| crystal | symmetry | system | method | remark | result |
|---|---|---|---|---|---|
| Ru(10-10) with 1.1 Cl per nm² on its terrace | - | etch step *RuOCl + *Cl → RuOCl2(g) (the Ru is an adatom, and takes Cl from the terrace), 0.92 nm² cell | rev-vdW-DF2//r²SCAN+rVV10 | not checked against measurements; its electronic state is in doubt; r2SCAN+rVV10's magnetism here may be an artefact | reaction barrier 0.45 eV; reverse activation energy from the adsorbed products 0.09 eV |
| reaction NiCp(NO)* → Ni(NO)* + (Cp)* on Ni-terminated δ-Ni2Si(100) (axes b < a < c) precovered with 22.9 Ni per nm² | - | in-plane cell area 1.05 nm² | RPBE//rev-vdW-DF2 | the saddle has no imaginary mode on a rigid slab | activation energy (Ea) relative to the adsorbed reactant state 0.14 eV; transition-state energy relative to the gas-phase reactant -1.69 eV |
| monoclinic hafnium dioxide | - | Nb-Y pair (Nb_Hf–Y_Hf), charge-state-specific ground-state geometry | r²SCAN | not checked against measurements | defect relaxation volume in charge state -1 at EF = E_VBM 6.4 Å3; trace of the relaxation volume tensor for q = -1, EF at the CBM 5.5 Å3 |
| β-Si3N4(0001) with 6.0 OH and 6.0 NH per nm² | - | etch step (*N)2(*NH)SiF + HF(g) → (*N)2SiF2···*NH2 (HF adding across the Si-N back bond (to *NH)), 1.50 nm² cell | rev-vdW-DF2//r²SCAN+rVV10 | r2SCAN+rVV10 missed its lab check on barriers; the surface is metastable, as it has a lower form | ΔE‡ relative to the adsorbed reactants 1.27 eV |
| alpha-aluminium oxide | - | Mg-N pair (Mg_Al–N_O), charge +2, atom: O with 1 N at 1.50 Å, 2 Al at 1.91 to 2.01 Å and 1 Mg at 2.07 Å, 1.5 Å from the defect | PBEsol ΔSCF on r²SCAN geometries | such values missed their lab check | O 1s binding energy shift with respect to the pristine bulk 2.93 eV |
| interstitial H near the interface of amorphous Al2O3 on monolayer WSe2 | - | 0.4 Å into the monolayer WSe2 from interface 2, bonded to 1 O at charge +1, bonded to 2 Al at charge -1, Fermi level at the VBM of monolayer WSe2, against H2 molecules | HSE06+D3(BJ) | one site in one model; not checked against measurements | E_form(q = 0) 1.88 eV |
| gas-phase silylation Sc(Me-amd)Cp2 + SiH4 → Sc(Me-amd)(SiH3)Cp + CpH | - | Me-amd: N,N'-dimethylacetamidinate | r²SCAN-D4//ωB97X-D3(BJ) | not checked against measurements | reaction enthalpy ΔHr (298 K) 186.0 kJ mol⁻¹ |
| Nb3Al | Pm-3n | free-standing 0.58 nm diameter [110] nanowire, 11 atoms per repeat, as Al3Nb8 | RPBE on rescaled r²SCAN geometries | partly reconstructed from the ideal cut; functionals differ widely on its moments | density of states at the Fermi level 0.733 states/(eV atom) |